First-principles data

Al1 Fe4 Si3(10-14) slab (R3, rhombohedral)
functional: r2SCAN
surface energy: 2.16 J/m2

La3 Pt2(0001) slab (R-3, rhombohedral)
functional: r2SCAN
surface energy: 0.84 J/m2

Ti3WMo2B4 (Amm2), (013) surface
functional: r2SCAN
surface energy: 3.36 J/m2

VO<sub>2</sub> (vanadium dioxide) (C2, monoclinic), (60-1)-oriented surface
functional: r2SCAN
surface energy: 0.89 J/m2

Zr5RuSb3 (P63/mcm), (11-20) surface
functional: r2SCAN
surface energy: 1.17 J/m2

tetragonal TlInSe2 (I4/mcm), (110) surface
functional: r²SCAN+rVV10
surface energy: 0.31 J/m2

Cd1 Mg2 O4 Zn1(102) slab (I-42m, tetragonal)
functional: r2SCAN
surface energy: 1.25 J/m2

In4 La9(211) slab (I4/m, tetragonal)
functional: r2SCAN
surface energy: 0.85 J/m2

Ba8 Ca8 Cr1 F56 Mo7(10-1) slab (P1, triclinic)
functional: r²SCAN+U
surface energy: 0.52 J/m2

Bi1 Hg1 Sb1(0001) slab (P3m1, trigonal)
functional: r²SCAN+rVV10
surface energy: 0.43 J/m2

Rb1 S2 Y1(0001) slab (R-3m, rhombohedral)
functional: r2SCAN
surface energy: 0.53 J/m2

Ba<sub>2</sub>ZnWO<sub>6</sub> (barium zinc tungstate) (Fm-3m, cubic), (111)-oriented surface
functional: r²SCAN+rVV10
remark: may be polar
surface energy: 1.75 J/m2